intermetallic TaNi2Zn in P4/mmm | r2SCAN meta-GGA | volume 12.8 Å³ per atom
ordered MoSe0.5Te1.5 in Pm, ultrathin sheet, 2 layers thick | DFT-LDA (remark: doubtful) | work function φ 4.65 eV
Cs2TlTiCl6 in Fm-3m, Ru substituting for Ti, 1 in 4 | r2SCAN meta-GGA | maximum local spin moment 0.734 Bohr magnetons
intermetallic Mn2Fe3Al3 in Immm, (010)-oriented surface, 3.9 Å thin film | r2SCAN meta-GGA (remark: doubtful) | work function φ 4.72 eV